First-principles data

At the PET-OMat-S (machine-learned potential) level, Pd4Mg3Al [I4/mmm] shows a GH of 27.97 GPa, a VRH Young's modulus of 77.08 GPa, an elastic stiffness c11 of 157.7 GPa, an elastic stiffness c12 of 57.20 GPa, an elastic stiffness c13 of 100.8 GPa and an elastic stiffness c33 of 113.1 GPa.

At the HISS level, the tungsten niobium carbide W3NbC4 [P-6m2, #187] shows a calculated bandgap of 0.00 eV.

According to HSE06, intermetallic HfNb2Mn [Immm, #71] (remark: without LO-TO splitting) has a maximum zone-center phonon frequency (no LO-TO splitting) of 250 cm^-1.

According to HSEsol, intermetallic TiV4W [F-43m, #216] (-1% isotropic strain within the (001) plane) has a volume per atom of 13.7 Å³ per atom.

According to LDA, CdIn2SeTe3 [P1, #1] has a formation enthalpy of -0.35 eV atom⁻¹.

At the PBEsol level, the titanium tantalum boride TiTaB2 [Amm2, #38] shows a bulk elastic modulus of 261 GPa.

According to PBEsol, beta-MoGe2 [I4/mmm] (-0.8% uniaxial strain along [001]) (remark: without LO-TO splitting) has a maximum zone-center phonon frequency (no LO-TO splitting) of 273 cm^-1.

According to SevenNet-0 (machine-learned potential), intermetallic NbRh2 [Cmcm, #63] (at the lattice parameters of WRh2) has a lowest q = 0 optical phonon frequency ν_opt (minus sign if imaginary) of 77.71 cm^-1.

According to HSE06, Ag2ZnSiO4 [Pc] (+1% uniaxial strain along [001]) has a calculated bandgap of 2.23 eV.

According to rVV10, Sn3Se2 [I4/mmm] has a formation enthalpy of -0.21 eV atom⁻¹.

At the PBEsol level, intermetallic Fe5Ir [Cmmm, #65] shows a magnetic moment per atom of 2.15 μB/atom.

According to r²SCAN+SOC, intermetallic V2MoRh [P4/mmm, #123] has a volume per atom of 13.9 Å³ per atom.

At the r²SCAN level, the silver erbium telluride AgErTe2 [R-3m, #166] (remark: doubtful: the cell isn't fully relaxed) shows a formation enthalpy of -1.15 eV atom⁻¹.

At the WC level, the gold indium oxide AuInO2 [R-3m, #166] shows a lowest q = 0 optical phonon frequency ν_opt (minus sign if imaginary) of 89.73 cm^-1.

At the PBEsol level, yttrium oxysulfide (Y2O2S) [P6_3/mmc, #194] shows a formation enthalpy of -3.31 eV atom⁻¹.

At the PBEsol level, intermetallic HfTiNbZn [P4mm, #99] shows a bulk elastic modulus of 124 GPa.